MgCd2ZnS4 [P3m1, trigonal]; GGA-PBEsol (remark: without LO-TO splitting); ω_max(Γ) 369 1/cm
W2MoSi6 [C222, orthorhombic]; GGA-PBEsol (remark: without LO-TO splitting); ω_max(Γ) 423 1/cm
AgCuAl [I4mm]; EAM (force field) (remark: without LO-TO splitting); ω_max(Γ) 249 1/cm
Hf3TiCN3 [P4mm]; PET-OMAD-S (machine-learned potential) (remark: without LO-TO splitting); ω_max(Γ) 638 1/cm
Pd4ZnAl [Pmn21, orthorhombic]; PET-MAD-S 1.6 (machine-learned potential) (remark: without LO-TO splitting); ω_max(Γ) 301 1/cm
Ga4AlP5 [Imm2, orthorhombic]; PET-MAD-S 1.6 (machine-learned potential) (remark: without LO-TO splitting); ω_max(Γ) 434 1/cm
InGa2P2As [Cm, monoclinic]; GGA-PBEsol (remark: without LO-TO splitting); ω_max(Γ) 364 1/cm
Ag5In3 [P-3m1, trigonal]; PET-OMat-S (machine-learned potential) (remark: without LO-TO splitting); ω_max(Γ) 153 1/cm
TaNbN2 [P-6m2, hexagonal]; GGA-PBE (remark: without LO-TO splitting); ω_max(Γ) 639 1/cm
GaBP2 [R3m, rhombohedral]; GGA-PBEsol (remark: without LO-TO splitting); ω_max(Γ) 722 1/cm
TaMoN2 [P-3m1, trigonal]; GGA-PBEsol (remark: without LO-TO splitting); ω_max(Γ) 605 1/cm
Ag2CuSn [Pmn21]; PET-OMat-S (machine-learned potential) (remark: without LO-TO splitting); ω_max(Γ) 160 1/cm
TiMoAlC [P-3m1]; PET-MAD-S 1.6 (machine-learned potential) (remark: without LO-TO splitting); ω_max(Γ) 631 1/cm
CeNi2SiGe [I4mm, tetragonal]; SevenNet-l3i5 (machine-learned potential) (remark: without LO-TO splitting); ω_max(Γ) 327 1/cm
ZnSiO3 [C2/m, monoclinic]; rigid-ion Morse (force field) (remark: doubtful: it relaxed to a cell whose proportions differ from the given one's by over 8%; without LO-TO splitting); ω_max(Γ) 966 1/cm
PtPdSi2 [P21/m]; GGA-PBEsol (remark: without LO-TO splitting); ω_max(Γ) 394 1/cm
Li2NbBiO6 [R-3, rhombohedral]; MACE-MPA-0 (machine-learned potential) (remark: without LO-TO splitting); ω_max(Γ) 711 1/cm
FeCu4Al5 [P4/mmm]; PET-OMat-S (machine-learned potential) (remark: without LO-TO splitting); ω_max(Γ) 401 1/cm
RhIrO4 [Cmmm]; SevenNet-0 (machine-learned potential) (remark: without LO-TO splitting); ω_max(Γ) 675 1/cm
In3Ga2P4As [R3m]; GGA-PBE (remark: without LO-TO splitting); ω_max(Γ) 345 1/cm
CsKSnCl6 [F-43m, cubic]; MACE-MPA-0 (machine-learned potential) (remark: without LO-TO splitting); ω_max(Γ) 289 1/cm
HfZrN2 [Pmmn, orthorhombic]; PET-OMat-S (machine-learned potential) (remark: without LO-TO splitting); ω_max(Γ) 626 1/cm
In2PBr [Pmn21, orthorhombic]; LDA (remark: without LO-TO splitting); ω_max(Γ) 290 1/cm
FeNi2 [I4/mmm, tetragonal]; GGA-PBE (remark: without LO-TO splitting); ω_max(Γ) 279 1/cm
MnCo3 [P4/mmm, tetragonal]; GGA-PBEsol (remark: without LO-TO splitting); ω_max(Γ) 269 1/cm
SnPtS4 [P2/m]; PBE+D3(BJ) (remark: without LO-TO splitting); ω_max(Γ) 333 1/cm
Sn2SiGe3 [Cm, monoclinic]; PET-OMat-S (machine-learned potential) (remark: without LO-TO splitting); ω_max(Γ) 357 1/cm
WMo6 [C2/m, monoclinic]; EAM (force field) (remark: without LO-TO splitting); ω_max(Γ) 281 1/cm
BiSb3Te6 [Pm]; PBE+D3(BJ) (remark: without LO-TO splitting); ω_max(Γ) 162 1/cm
YAgF4 [R-3m, rhombohedral]; GGA-PBE (remark: without LO-TO splitting); ω_max(Γ) 416 1/cm
In4Se3S [Cm, monoclinic]; MACE-MPA-0+D3(BJ) (machine-learned potential) (remark: without LO-TO splitting); ω_max(Γ) 268 1/cm
Hg2Zn3S4Se [Imm2, orthorhombic]; PET-OMAD-S (machine-learned potential) (remark: without LO-TO splitting); ω_max(Γ) 302 1/cm